monoclinic TbNi2B2 (terbium nickel boride) [C2/c, no. 15] by r2SCAN → nearest neighbours (B–B) 1.76 Å, nearest neighbours (Ni–B) 2.01 Å, nearest neighbours (Tb–B) 2.70 Å
hexagonal GaTaSe2 (gallium tantalum selenide) [P-6m2, no. 187] by r2SCAN → nearest neighbours (Ta–Se) 2.58 Å, nearest neighbours (Ga–Se) 2.85 Å
BaAu4Sn12 [Im-3] by r2SCAN → nearest neighbours (Au–Sn) 2.76 Å, nearest neighbours (Ba–Sn) 3.71 Å
tetragonal CaY2GaO (calcium yttrium gallium oxide) [P4/mmm, no. 123] by r2SCAN → nearest neighbours (Ca–O) 2.34 Å, nearest neighbours (Y–O) 2.36 Å, nearest neighbours (Y–Ga) 3.32 Å